{"compound": "(001) Ba2Sb2O7 surface", "space_group": "Imma, No. 74", "system": "O-terminated, with 2 O beneath and, on the other side, terminated by 4 O, with Ba2Sb2 beneath", "method": "r2SCAN", "surface energy γ̄ (mean of top and bottom surfaces) [J/m²]": 1.30, "average of the principal surface stresses (mean of both faces, tension positive) [N/m]": -1.3}
{"compound": "(001) orthorhombic lead zirconate surface", "system": "O-terminated, with O and 2 Zr beneath, from the bulk band edges", "method": "r2SCAN", "ionization potential [eV]": 5.30}
{"compound": "Cu2ZnSnSe4", "space_group": "I-42m", "system": "(001) surface, ending in half a plane of Cu over 2 Se", "method": "r2SCAN", "specific surface energy [J/m²]": 0.33}
{"compound": "double perovskite Sr2NdTaO6", "system": "Sr vacancy, in the growth limit that most favours this defect", "method": "r2SCAN with HSE06 band edges", "ΔE_f(q = +1) with the Fermi energy at the VBM [eV]": 2.42, "ΔE_f(q = -1) with the Fermi energy at the VBM [eV]": 4.72, "ΔE_f(q = -2) with the Fermi energy at the VBM [eV]": 6.00}
{"compound": "IrPS", "space_group": "P2_13, No. 198", "system": "substitutional Br impurity at the S site", "method": "DD-RSH-CAM", "(0/+) defect level above the top of the valence band [eV]": 2.20, "(0/+) defect level below the bottom of the conduction band [eV]": 0.32, "(−/0) defect level above the top of the valence band [eV]": 2.52, "(−/0) defect level below the bottom of the conduction band [eV]": 0.01}
{"compound": "KCdSb", "space_group": "P4/nmm, No. 129", "system": "antisite Cd on the K sublattice", "method": "r2SCAN+rVV10 with HSE06 band edges", "number of unpaired electrons (q = +1)": 0.00, "number of unpaired electrons (q = 0)": 1, "number of unpaired electrons (q = -1)": 0.00}
{"compound": "beta-silicon nitride", "system": "pair made of a substitutional Ge impurity at the Si site and a substitutional C impurity at the N site", "method": "r2SCAN", "remark": "some electrons of C_N–Ge_Si(-3) may be the host's own", "(3−/−) defect level above the top of the valence band [eV]": 4.65}
{"compound": "bixbyite indium oxide", "system": "substitutional Li impurity at the In site, Wyckoff position 24d at (0.28, 0, 0.25), chemical potential limit that minimizes the defect formation energy", "method": "r2SCAN with HSE06 band edges", "ΔE_f(q = 0) with the Fermi energy at the VBM [eV]": 3.22, "ΔE_f(q = -2) with the Fermi energy at the VBM [eV]": 6.50}
{"compound": "chalcopyrite cadmium germanium phosphide", "space_group": "I-42d, No. 122", "system": "antisite P on the Cd sublattice", "method": "r2SCAN with HSE06 band edges", "emission FWHM at 300 K for hole capture in charge state 0 [eV]": 0.33}
{"compound": "(101) Ruddlesden-Popper Sr3Fe2O6 surface", "space_group": "I4/mmm, No. 139", "system": "FeO-terminated, with O beneath", "method": "r2SCAN+U", "height of occupied surface states above the valence-band maximum (VBM) [eV]": 0.14, "mean tensile surface stress (τ_11 + τ_22)/2 [N/m]": 2.1}
{"compound": "(110) Ag2GeSeS2 surface", "space_group": "Cmc2_1, No. 36", "system": "GeSeS-terminated, with Ag beneath", "method": "r2SCAN", "specific surface energy [J/m²]": 0.29}
{"compound": "zircon-type calcium chromate", "system": "substitutional C impurity at the O site", "method": "r2SCAN with HSE06 band edges", "remark": "further charges may be stable", "no-phonon line energy for electron trapping by the defect in charge state +2 [eV]": 1.92, "relaxation energy for electron capture in charge state +2 [eV]": 0.68, "average phonon energy ⟨ħω⟩ for electron trapping at a defect of charge +2 [meV]": 86, "Huang–Rhys factor (lower bound) for electron capture in the +2 charge state": 7.9, "classical activation energy for non-radiative electron capture by a centre of charge +2 [eV]": 0.56, "luminescence band maximum for radiative capture of an electron by the defect with charge +2 [eV]": 1.23}
{"compound": "spinel Cu2GeO4", "space_group": "I41/amd", "system": "(001) surface, ending in half a plane of Cu over 2 O, from the bulk band edges", "method": "r2SCAN", "conduction band minimum below the vacuum level [eV]": 6.96}
{"compound": "diamond-cubic Ge", "space_group": "Fd-3m", "system": "P on Ge's site next to a vacancy of Ge", "method": "HSE06", "(−/0) defect level above the top of the valence band [eV]": 0.16, "(−/0) defect level below the bottom of the conduction band [eV]": 0.59, "(2−/−) defect level above the top of the valence band [eV]": 0.40, "(2−/−) defect level below the bottom of the conduction band [eV]": 0.35, "(3−/2−) defect level above the top of the valence band [eV]": 0.60, "(3−/2−) defect level below the bottom of the conduction band [eV]": 0.15}
{"compound": "Ca6HfO8", "space_group": "Fm-3m", "system": "F on O's site, site 24e at 0.22 0 0, in the growth that favours it most", "method": "r2SCAN with HSE06 band edges", "remark": "further charges may be stable", "ΔE_f(q = +1) with the Fermi energy at the VBM [eV]": -3.80}
{"compound": "ordered Hf0.5Zr0.5O2", "space_group": "Pc, No. 7", "system": "pair made of the O vacancy and a substitutional Al impurity at the Hf site, ordered arrangement of the alloy atoms", "method": "HSE06", "net magnetic moment of the defect with charge +2 [μ_B]": 1, "net magnetic moment of the defect with charge +1 [μ_B]": 0, "net magnetic moment of the defect with charge 0 [μ_B]": 1, "net magnetic moment of the defect with charge -1 [μ_B]": 0, "net magnetic moment of the defect with charge -3 [μ_B]": 0}
{"compound": "Hf4CuP", "space_group": "P4/mcc, No. 124", "system": "neutral Hf vacancy, Hf-rich limit", "method": "r2SCAN", "formation enthalpy [eV]": 3.33}
{"compound": "(11-24) KZnAs surface", "space_group": "P6_3/mmc, No. 194", "system": "KZnAs-terminated, with KZnAs beneath", "method": "r2SCAN+rVV10", "specific surface energy [J/m²]": 0.59}
{"compound": "V6C5", "space_group": "P3112", "system": "(0001) surface, ending in half a plane of C over 3 V", "method": "r2SCAN", "mean tensile surface stress (τ_11 + τ_22)/2 [N/m]": 1.4}
{"compound": "(10-17) ilmenite-type zinc metatitanate surface", "system": "O-terminated, with Zn, O and Ti2O2 beneath, from the bulk band edges", "method": "HSE06", "conduction band minimum below the vacuum level [eV]": 3.36}
{"compound": "La3SbS6", "space_group": "Cmc21", "system": "Zr on La's site, site 8b at 0.19 0.4 0.08", "method": "r2SCAN+rVV10 with HSE06 band edges", "number of unpaired electrons (q = +1)": 0.00, "number of unpaired electrons (q = 0)": 1, "number of unpaired electrons (q = -1)": 0.00}
{"compound": "(10-11) Nb4VS8 surface", "space_group": "P6_3/mmc, No. 194", "system": "terminated by a half-occupied layer of S, with 2 S and 4 Nb beneath", "method": "r2SCAN", "work function φ [eV]": 4.66}
{"compound": "(101) CoPd7 surface", "space_group": "I4/mmm, No. 139", "system": "terminated by a half-occupied layer of Co, with Pd beneath", "method": "r2SCAN", "mean tensile surface stress (τ_11 + τ_22)/2 [N/m]": 1.8}
{"compound": "β-Zn2P2O7", "space_group": "C2/m", "system": "Al on Zn's site", "method": "r2SCAN with HSE06 band edges", "remark": "further charges may be stable", "number of unpaired electrons (q = +1)": 0.00, "number of unpaired electrons (q = 0)": 1}